Compound	Space group	System	Functional	Remark	Result	experiment
quartz (SiO2)	P3_121	(0001)-oriented surface, 7.3 Å thick layer	DFT-LDA	-	ionization energy 8.76 eV	SiO2 (amorphous): ionisation energy 9.4 eV
LaYTa2O8	P2	-	SevenNet-l3i5 (machine-learned potential)	-	isotropic shear modulus μ (Hill approximation) 57.84 GPa; VRH Young's modulus 150.0 GPa; Poisson's ratio (Voigt–Reuss–Hill average) 0.296; polycrystalline longitudinal sound velocity 5.194 km s⁻¹; shear sound speed (polycrystalline) 2.793 km s⁻¹; θD^el 390.9 K	-
TaMo3S5Se3	Pm	Cl substituting for S (site 3 of 5), 20% Cl	DFT (PBE)	doubtful: the average over energy may be far from the value at the Fermi level itself, and can even change the other way	density of states N(E) averaged over approximately EF ± 0.4 eV 0.025 states/eV per atom	-
Fe2Mn(0001)	P-3m1	11.9 Å thick layer	DFT (PBEsol)	not the ground state; doubtful	calculated energy gap 0.00 eV	-
MnFeNi2(100)	I-4m2	7.1 Å thick layer	DFT-LDA	-	E_vac − EF 4.24 eV	-
wurtzite BN(10-10)	-	8.8 Å thick layer	DFT (PBEsol)	doubtful: it includes the strain energy of another functional's geometry	γ_surf 2.49 J/m2	-
CuSnO2	P4mm	sheet, 1 layer	PBE+D3(BJ)	-	average nearest-neighbor distance 2.022 Å; vertical distance between the top and bottom atoms 1.552 Å; lattice parameter a 3.822 Å	-
Na2MnN2(11-20)	P-3m1	5.9 Å thick layer	DFT (PBEsol)	doubtful	calculated energy gap 0.00 eV	-
LiPt	P-6m2	(11-20) surface, 4.1 Å film	DFT (PBEsol)	doubtful	density of states N(E) averaged over approximately EF ± 0.2 eV 0.875 states/eV per atom	-
Rh	Fm-3m	(001) surface, 3.8 Å film	DFT (PBEsol)	-	average nearest-neighbor distance 2.575 Å; slab thickness between the outermost nuclei 1.744 Å; minimum atomic pair distance r_min 2.575 Å	-
Bi2SeSCl2	Pmc21	-	PBE+D3(BJ)	-	effective mass of electrons 0.41 mₑ	-
CdNiO2	-	freestanding sheet	PET-OMat-S (machine-learned potential)	doubtful: the cell and its end members may not have kept one structure	alloy formation energy referenced to the corresponding NiO and CdO sheets 143.1 meV/atom	-
Al3B2P5(100)	Imm2	5.4 Å thick layer	HSE06@PBE	-	CBM depth below vacuum 5.06 eV	-
CdSn5O6	Pmm2	F_{O} (site 1 of 4), on 1 of 12 sublattice sites	r²SCAN+D3(BJ)	-	density of states N(E) averaged over approximately EF ± 0.4 eV 0.093 states/eV per atom	-
ordered Sn0.25Ge0.75	P3m1	In_{Sn} (site 2 of 2), 25% In doping	BLYP	-	calculated E_LUMO − E_HOMO 0.000 eV	-
WSe2	-	sheet	WC	-	CBM depth below vacuum 3.54 eV	-
Nb2CSb MAX phase(11-20)	-	6.6 Å thick layer	r2SCAN meta-GGA	-	density of states N(E) averaged over approximately EF ± 0.2 eV 0.628 states/eV per atom	-
Gd4LuSc3O12	P-1	-	DFT (PBE)	doubtful	effective mass of electrons 4.94 mₑ	-
LiAgMgC2O6	P1	-	r²SCAN+rVV10	doubtful: it includes the strain energy of another functional's geometry	energy of mixing ΔE_mix (reference states: Ag2MgC2O6 and Li2MgC2O6, both in space group R-3) 27.64 meV/atom	-
BiSb(11-20)	R3m	11.0 Å thick layer	HSE06 hybrid DFT	doubtful: the step to a band edge, which was taken from another method's bands, may not hold here	calculated lowest direct band-gap energy E_dir 0.356 eV	-
C49 HfSi2(001)	-	5.5 Å thick layer	DFT (PBE)	-	average nearest-neighbor distance 2.538 Å; slab thickness between the outermost nuclei 3.872 Å; minimum atomic pair distance r_min 2.372 Å	-
Si2SeS3	C2	-	PET-OMat-S (machine-learned potential)	-	compression modulus 22 GPa	-
ZrMn4Al8	I4/mmm	-	PET-OMat-S (machine-learned potential)	-	formation energy from the elements -0.36 eV per atom	-
ordered Hf0.125Zr0.125Ti0.75O2	Pmmm	-	LDA+U	-	atomic volume 10.8 Å3/atom	-
dolomite CaMgC2O6	-	B_{C}, on 1 of 8 sublattice sites	r2SCAN meta-GGA	-	total spin magnetic moment of the cell 1 μB; largest on-site spin moment 0.268 μB	-
CaMg3Te8	R-3	-	DFT (PBEsol)	doubtful	effective mass of electrons 0.56 mₑ	-
Ni2AlAs(010)	Pmc2_1	17.0 Å thick layer	MACE-MPA-0 (machine-learned potential)	-	γ_surf 0.88 J/m2	-
ZrSSe	-	freestanding sheet	DFT (PBEsol)	-	ionization energy 5.79 eV	-
HgIn	-	thin film exposing the (11-20) face, approximately 7 Å thick, with Tl on the outermost Hg sites	DFT (PBE)	-	E_vac − EF 3.70 eV	-
Li2CdGeO4	C222_1	-	DFT-LDA	doubtful: it includes the strain energy of another functional's geometry	formation energy from the elements -1.96 eV per atom	-
ordered Hf0.5Zr0.5O2(010)	Pc	10.0 Å thick layer	DFT-LDA	-	average nearest-neighbor distance 2.043 Å; slab thickness between the outermost nuclei 9.180 Å; minimum atomic pair distance r_min 1.952 Å	-
ordered W0.5Mo0.5O3	P4mm	neutral Va_{O} (next to 1 W), simulation box of 32 atoms	optB88-vdW	-	calculated largest energy gap near the Fermi level 0.214 eV; calculated E_LUMO − E_HOMO 0.000 eV	-